Computed values

rhombohedral LaYAl2Se6 (R32, No. 155) / DFT (PBEsol) / enthalpy of formation -1.26 eV/atom
CdMnS2 (Cm) / DFT (PBEsol) / enthalpy of formation -0.55 eV/atom
Tl2Na3Ag3Se4 (Cm) / MACE-MPA-0 (machine-learned potential) / enthalpy of formation -0.53 eV/atom
tetragonal KLaTa2O6 (P4/mmm, No. 123) / SevenNet-l3i5 (machine-learned potential) / enthalpy of formation -2.78 eV/atom